With r2SCAN+rVV10, we obtain for rhombohedral K$_{2}$Sn$_{2}$O$_{3}$ a bulk modulus of 36 GPa.
With r2SCAN, we obtain for CrB-type VB (space group Cmcm) a formation energy of -0.92 eV/atom. Experiment gives it a formation enthalpy of -138.49 kJ/mol (298 K).
Calculations on Y$_{2}$SnSb (space group Cmcm) with r2SCAN+rVV10 yield a ratio of the second-greatest to the greatest of the three principal plasma energies of 0.63, a share of sunlight that a flat surface absorbs of 56 %, a transmittance of daylight through a film 10 nm thick of 31 %, a plasmonic quality −ε1/ε2 at 633 nm of 0.00, a reflectance at 633 nm of 42 % and a contrast of the reflectance between polarisations at 633 nm of 6 points.
Calculations on In$_{5}$As$_{3}$S$_{3}$ (space group Pmm2) with HSEsol yield a volume of 27.8 Å³/atom.
Calculations on a (116)-oriented YAuIn$_{2}$ surface (space group I4/mmm) with r2SCAN yield a surface energy of 0.95 J/m2.
Calculations on Pr$_{7}$Hg$_{3}$ (space group P6$_{3}$mc) with r2SCAN (remark: 4f moments left out) yield a largest atomic moment of 0.38 μB, a magnetisation of 0.00 T, a size of the spin polarisation at Fermi level of 0.00 % and a lead of parallel spins over the best other order of -117 meV per magnetic atom.
Calculations on a (131)-oriented Zr$_{6}$C$_{3}$O$_{2}$ surface (space group C2/m) with r2SCAN yield a surface energy of 1.72 J/m2.
Calculations on Zn$_{2}$PbSiAs$_{4}$ (space group I$\bar{4}$) (temperature: 300, mass of: Pb, mass: 118.7) with Boltzmann equation in r2SCAN, with Pb's mass set to 118.7 yield a mean lattice thermal conductivity at 300 K by the Boltzmann equation in r2SCAN, with one element's mass changed of 11.18 W/(m K), a lattice thermal conductivity in its best direction at 300 K by the Boltzmann equation in r2SCAN, with one element's mass changed of 11.44 W/(m K), a lattice thermal conductivity in its worst direction at 300 K by the Boltzmann equation in r2SCAN, with one element's mass changed of 10.68 W/(m K), a ratio of the best direction's lattice thermal conductivity to the worst's at 300 K by the Boltzmann equation in r2SCAN, with one element's mass changed of 1.07, a mean lattice thermal conductivity with one isotope of each element at 300 K by the Boltzmann equation in r2SCAN, with one element's mass changed of 11.36 W/(m K) and a mean width of the phonons, as a share of their frequency, at 300 K by the Boltzmann equation in r2SCAN, with one element's mass changed of 0.79 %.
With r2SCAN, we obtain for SrPtGe (space group P2$_{1}$3) a formation energy of -1.00 eV/atom.
With r2SCAN, we obtain for CdNpO4 (space group C2/m) a bulk modulus of 143 GPa.
Calculations on MgNi$_{5}$Be$_{4}$ (space group P4/mmm) with r2SCAN yield a shear modulus of 104 GPa and a Young's modulus of 257 GPa.
Calculations on CaNi$_{2}$Cu$_{3}$ (space group P6/mmm) with r2SCAN yield a volume of 14.0 Å³/atom.
Calculations on Nd$_{2}$Ho$_{2}$Ir$_{3}$ (space group R$\bar{3}$m) with r2SCAN, with independent particles yield a film's extinction coefficient k at 193 nm of 2.46, a film's refractive index n at 193 nm of 1.55 and a thickness for an optical density of 3 at 193 nm of 44 nm.
Calculations on Ge(TeO$_{3}$)$_{2}$ (space group P2$_{1}$/c) with r2SCANh yield a theoretical band gap of 5.34 eV.
Calculations on AcHf$_{2}$N$_{3}$ (space group Immm) with r2SCAN yield a volume of 14.8 Å³/atom.
Calculations on NaCl-type PaAs with r2SCAN yield a bulk modulus of 123 GPa.